DFT results

MgZnTe2 (Pmn21)
functional: DFT (PBEsol)
volume per atom: 31 Å³/atom

tetragonal In4C2SSe (I-4, #82)
functional: SOGGA
volume per atom: 21 Å³/atom

tetragonal Ba2Cu4Sn3Bi (P-4m2, #115)
functional: DFT (PBEsol)
volume per atom: 23 Å³/atom

orthorhombic WCo5 (Cmmm, #65)
functional: PET-OMat-S (machine-learned potential)
volume per atom: 11 Å³/atom